orthorhombic Mn₁₂Al₂₃Tl (Amm2) | HSE03 (remark: not the ground state) | D(E) averaged from about 0.4 eV below to about 0.4 eV above EF 0.426 states/eV per atom | spin polarisation in the vicinity of the Fermi level -23.87 % | maximum local spin moment 3.599 Bohr magnetons
orthorhombic TaMn₂B₄ (010) surface (Immm), 4.7 Å film | r2SCAN meta-GGA | workfunction 4.95 eV
tetragonal TaNi₆In (P4/mmm), substitutional Ag impurity at the Ni site (next to 2 In, 8 Ni and 2 Ta), 1 in 24 | AM05 (remark: doubtful: it includes the strain energy of another functional's geometry) | ΔE_sub 1.27 eV
Nb2IrS6 (C2/m) | PET-OMat-S (machine-learned potential) (remark: doubtful: it includes the strain energy of another functional's geometry) | enthalpy of formation -0.75 eV/atom
hexagonal ordered Ta₀.₅Nb₀.₅Mo₂P₃ (P6̄m2), neutral Mo monovacancy (site 1 of 2), 48-atom cell | r2SCAN+SOC | D(E) averaged from about 0.4 eV below to about 0.4 eV above EF 0.408 states/eV per atom
L10 MnAl, substitutional Fe impurity at the Mn site, 1 in 16 | BEEF-vdW (remark: doubtful: it includes the strain energy of another functional's geometry) | ΔE_sub 0.20 eV
hexagonal YTlSSe (P6₃mc), substitutional Te impurity at the Se site, 1 in 8 | HSE06 hybrid DFT (remark: doubtful: it includes the strain energy of another functional's geometry) | ΔE_sub 0.78 eV
ZrCoSi (Pnma), (001) surface, 10.6 Å film | HSE06 hybrid DFT (remark: doubtful: it includes the strain energy of another functional's geometry) | γ_surf 2.77 J m⁻²
tetragonal MgIn₄Ga₄ (I4/mmm), neutral H interstitial, 27-atom cell | DFT (PBEsol) | D(E) averaged from about 0.4 eV below to about 0.4 eV above EF 0.392 states/eV per atom
Cd3SbBr3 (Pm), Li substituting for Cd (site 1 of 3), 1 in 12 | HSE06 hybrid DFT (remark: doubtful) | ΔE_sub -0.67 eV
rhombohedral Sc₄Ir₂Si (R3̄m) | MACE-MPA-0 (machine-learned potential) | lowest zone-center optical phonon frequency (negative if imaginary) 67.75 1/cm
orthorhombic Y₃Si₄ (Cmcm), substitutional Ga impurity at the Si site (next to 2 Si), 1 in 16 | DFT (PBEsol) | ΔE_sub 0.50 eV
triclinic Ta₂HfVC₃ (P1) | r2SCAN meta-GGA | calculated band gap 0.00 eV
tetragonal Nb₄ZnSi (P4/mcc) | OFR2 (remark: doubtful: it includes the strain energy of another functional's geometry) | enthalpy of formation -0.31 eV/atom
Zr₄NS, slab cut parallel to the (110) plane, about 8 Å thick ({100} on the underlying tetragonal axes), with Se for the outermost S | DFT (PBEsol) | average nearest-neighbor distance ⟨dNN⟩ 2.258 Å | thickness between the outermost atoms 7.071 Å | nearest-neighbour distance from a substitution site to the rest of the slab 2.629 Å
YPd3AuB (P-31m), neutral B interstitial, 36-atom cell | r2SCAN meta-GGA | maximum host-atom displacement 0.535 Å